- LaFe2SnO6 (P1), at 300 K: r2SCAN+U frequency below which heat is carried in 100 nm grains (50%) 63 cm-1, frequency below which heat is carried in 100 nm grains (90%) 217 cm-1
- tetragonal Al2SbP (I-42d), calculated at 300 K: r2SCAN+rVV10 frequency below which heat is carried in 100 nm grains (50%) 74 cm-1, frequency below which heat is carried in 100 nm grains (90%) 186 cm-1
- monoclinic SrAg2SnSe2S2 (C2), calculated at 300 K: r2SCAN+rVV10 frequency below which heat is carried in 100 nm grains (50%) 30 cm-1, frequency below which heat is carried in 100 nm grains (90%) 119 cm-1
- orthorhombic niobium iridium sulfide (NbIrS4) (Pmn2_1), calculated at 300 K: r2SCAN+rVV10 frequency below which heat is carried in 100 nm grains (50%) 80 cm-1, frequency below which heat is carried in 100 nm grains (90%) 157 cm-1
- ZnAl2Te2Se2 (C2), at 300 K: r2SCAN+rVV10 frequency below which heat is carried in 100 nm grains (50%) 49 cm-1, frequency below which heat is carried in 100 nm grains (90%) 98 cm-1
- rhombohedral Sr6CdZr(BO3)6 (R-3), calculated at 300 K: r2SCAN frequency below which heat is carried in 100 nm grains (50%) 51 cm-1, frequency below which heat is carried in 100 nm grains (90%) 191 cm-1
- Ga2VMoO6 (C2/c), at 300 K: r2SCAN+U frequency below which heat is carried in 100 nm grains (50%) 86 cm-1, frequency below which heat is carried in 100 nm grains (90%) 242 cm-1
- spinel MnFe2O4 (Fd-3m), at 600 K: r2SCAN+U frequency below which heat is carried in 100 nm grains (50%) 88 cm-1, frequency below which heat is carried in 100 nm grains (90%) 244 cm-1
- trigonal strontium ruthenium iridium oxide (SrRuIrO6) (P312), calculated at 300 K: r2SCAN frequency below which heat is carried in 100 nm grains (50%) 69 cm-1, frequency below which heat is carried in 100 nm grains (90%) 195 cm-1
- orthorhombic hafnium carbodiimide (Pbcn), calculated at 300 K: r2SCAN frequency below which heat is carried in 100 nm grains (50%) 52 cm-1, frequency below which heat is carried in 100 nm grains (90%) 201 cm-1
- La3UO6Cl3 (P63/m), at 600 K: r2SCAN frequency below which heat is carried in 100 nm grains (50%) 56 cm-1, frequency below which heat is carried in 100 nm grains (90%) 424 cm-1
- rhombohedral intermetallic Ta2Ru3Sn2 (R3m), calculated at 600 K: r2SCAN frequency below which heat is carried in 100 nm grains (50%) 81 cm-1, frequency below which heat is carried in 100 nm grains (90%) 167 cm-1